Simulation summary

| Crystal | Space group | System | Functional | Remark | Result |
|---|---|---|---|---|---|
| Ge2PbSe3 | P21/m, no. 11 | - | BLYP | doubtful: it includes the strain energy of another functional's geometry | heat of formation -0.2 eV atom⁻¹ |
| Ti-Fe-Au compound Ti4FeAu3 | P4/mmm, no. 123 | - | r²SCAN | - | average volume per atom 16 A^3/atom |
| Mn2Cl2BrI | R3m | - | r2SCAN+rVV10 | - | average volume per atom 26 A^3/atom |
| trirutile O6Ta2V | - | under biaxial strain of +3% in the (001) plane, other dimensions fixed | r2SCANh | not the ground state | magnetization M 0.3 Bohr magnetons per atom |